DFT results

B2GP-PLYP-D3(BJ)//ωB97X-D3(BJ) gives the gas-phase dissociation MoCpMe(CO) → MoMe(CO) + Cp (remark: not checked against measurements; a ground state's spin is unsure) a D_0 of 4.22 eV.
r²SCAN+rVV10 predicts that the reaction H* + H* → H2(g) (recombinative desorption) at neighbouring atoms of two dimers in one row (Si-H and Si-H) on otherwise clean (2×1)-Si(001) with a lone P atom right below the active site (lateral cell area of 2.36 nm²) (remark: this method missed its lab check on barriers; a bare dimer is flat rather than buckled in some state; its electronic state is in doubt) has a forward activation energy of 2.42 eV and an activation energy of the reverse reaction starting from the adsorbed products of 0.19 eV.
PBE0-D3(BJ) on r²SCAN+rVV10 geometries gives one CH4 molecule in amorphous SiO₂ network averaging 1/6 OH group per Si atom (model stoichiometry Si₃₆O₇₅H₆) (most stable site in a single supercell, center 3 Å from the nearest unperturbed host atom, shortest guest–host distance d(H–O) = 2.53 Å) (remark: not checked against measurements; the glass is a bond-switching model) an incorporation energy relative to the isolated gas species (negative if bound) of -0.26 eV.
ωB97M-V//ωB97X-D3(BJ) gives gaseous TaH2Cl (name: chlorodihydridotantalum) a proportion of Ta 5d character in the vertically ionised molecular orbital of 97 % and an RMS radius of the orbital vacated by vertical ionization of 1.3 Å.